First-principles data

At the HISS + one-dimensional multiphonon theory with HSE06 coupling level, Al replacing Zn neighboring an In-site vacancy in InGaZnO₄ [P2/m] (cation-ordered model, 6-fold O-coordinated In site, mean neighbour distance 2.19 Å, spin moment 1 μB at charge -1 and 0 μB at charge -2) (remark: such values missed their lab check badly, and real capture can be far faster) shows an electron capture cross-section σ_n at 300 K via direct multiphonon emission, defect charge q = -1 before capture of 1.2e-18 cm².

According to r2SCAN + one-dimensional multiphonon theory with HSE06 coupling, In replacing Ga neighboring the N self-interstitial in wurtzite GaN (spin-polarized, total moment 1 μB at charge state 0 and 0 μB at charge state -1) (remark: the pair isn't bound at some charges; such values missed their lab check badly, and real capture can be far faster) has an electron capture cross-section σ_n at 300 K via direct multiphonon emission, defect charge q = 0 before capture of 7.1e-17 cm².

At the r2SCAN + one-dimensional multiphonon theory with HSE06 coupling level, Rh replacing Ti in antiferrodistortive SrTiO₃ (spin-polarized, total moment 3 μB at charge state +2 and 2 μB at charge state +1) (remark: the carrier changes its orbital on the way; depends on the cell's size; may include a distortion of the host itself; such values missed their lab check badly, and real capture can be far faster) shows a direct multiphonon hole capture cross-section at 300 K, charge state +1 of 3.5e-16 cm².

At the DD-r2SCAN + one-dimensional multiphonon theory with HSE06 coupling level, a substitutional As impurity neighboring a substitutional As impurity in c-Si (spin-polarized, total moment 0 μB at charge state +2 and 1 μB at charge state +1) (remark: the pair isn't bound at some charges; other routes probably dominate; such values missed their lab check badly, and real capture can be far faster) shows a direct multiphonon hole capture cross-section at 300 K, charge state +1 of 4.1e-23 cm².

According to HISS + one-dimensional multiphonon theory with HSE06 coupling, Ca replacing Ga neighboring a Ga-site vacancy in β-Ga₂O₃ [C2/m] (at Ga sites with 4 O neighbors (average 1.84 Å) and 6 O neighbors (average 2.00 Å), spin moment 0 μB in the -2 charge state and 1 μB in the -3 charge state, with the -2 charge state in a metastable structure) (remark: one charge is never the lowest (negative U); may be a broken-symmetry spin state; the pair isn't bound at some charges; an unsure charge correction; the host also self-traps holes; from an extrapolated curve; other routes probably dominate; near or past the s-wave limit, so it only shows fast capture; such values missed their lab check badly, and real capture can be far faster) has a direct multiphonon hole capture cross-section at 300 K, charge state -3 of 6.9e-15 cm².

According to HISS + one-dimensional multiphonon theory with HSE06 coupling, Mg on Si's site next to Ti on Si's site in beta-Si3N4 [P63/m] (net spin 1 μB at charge +1 and 0 μB at charge 0) (remark: from an extrapolated curve; near or past the s-wave limit, so it only shows fast capture; such values missed their lab check badly, and real capture can be far faster) has a direct multiphonon hole capture cross-section at 300 K, charge state 0 of 4.7e-14 cm².

At the HISS + one-dimensional multiphonon theory with HSE06 coupling level, Cr replacing Sn in tetragonal rutile SnO₂ (spin-polarized, total moment 2 μB at charge state +2 and 1 μB at charge state +1) (remark: the spin is unsure; such values missed their lab check badly, and real capture can be far faster) shows a direct multiphonon hole capture cross-section at 300 K, charge state +1 of 1.2e-17 cm².

According to HISS + one-dimensional multiphonon theory with HSE06 coupling, O on N's site next to interstitial H in wurtzite AlN [P63mc] (net spin 1 μB at charge +1 and 0 μB at charge 0) (remark: one charge is never the lowest (negative U); such values missed their lab check badly, and real capture can be far faster) has a direct multiphonon hole capture cross-section at 300 K, charge state 0 of 1.1e-15 cm².

At the HISS + one-dimensional multiphonon theory with HSE06 coupling level, B on Si's site next to a vacancy of Si in zinc-blende SiGe [F-43m] (an ordered alloy, net spin 0 μB at charge +1 and 1 μB at charge 0) (remark: the same atoms are lower as another defect; such values missed their lab check badly, and real capture can be far faster) shows a direct multiphonon hole capture cross-section at 300 K, charge state 0 of 1.3e-14 cm².

According to HSE06 + one-dimensional multiphonon theory, B replacing Si neighboring Mg replacing Si in 4H-SiC (Si(k) and Si(k) sites, total magnetization 2 μ_B (q = +1) and 3 μ_B (q = 0)) (remark: the spin is unsure; a lower electronic state was found; such values missed their lab check badly, and real capture can be far faster) has a direct multiphonon hole capture cross-section at 300 K, charge state 0 of 1.3e-14 cm², a direct multiphonon hole capture cross-section at 150 K, charge state 0 of 1.4e-14 cm², a direct multiphonon hole capture cross-section at 450 K, charge state 0 of 1.4e-14 cm², a direct multiphonon hole capture coefficient at 300 K for the defect in charge state 0 of 1.2e-07 cm³/s and an activation energy of the hole capture cross section near 300 K for charge state 0 of 0.00 eV.

According to r2SCAN + one-dimensional multiphonon theory with HSE06 coupling, a substitutional In impurity neighboring a substitutional In impurity in diamond-cubic Ge (spin-polarized, total moment 0 μB at charge state 0 and 1 μB at charge state -1) (remark: the pair isn't bound at some charges; other routes probably dominate; such values missed their lab check badly, and real capture can be far faster) has an electron capture cross-section σ_n at 300 K via direct multiphonon emission, defect charge q = 0 before capture of 1.1e-16 cm².

At the HSE06 + one-dimensional multiphonon theory level, Ag replacing Zn neighboring a Zn-site vacancy in zincite (ZnO) (spin-polarized, total moment 1 μB at charge state -2 and 0 μB at charge state -3) (remark: the pair isn't bound at some charges; from an extrapolated curve; other routes probably dominate; depends on where the coupling is taken; such values missed their lab check badly, and real capture can be far faster) shows a direct multiphonon hole capture cross-section at 300 K, charge state -3 of 1.7e-20 cm², a direct multiphonon hole capture cross-section at 150 K, charge state -3 of 3.8e-21 cm², a direct multiphonon hole capture cross-section at 450 K, charge state -3 of 1.1e-19 cm², a direct multiphonon hole capture coefficient at 300 K for the defect in charge state -3 of 1.5e-13 cm³/s and an activation energy of the hole capture cross section near 300 K for charge state -3 of 0.10 eV.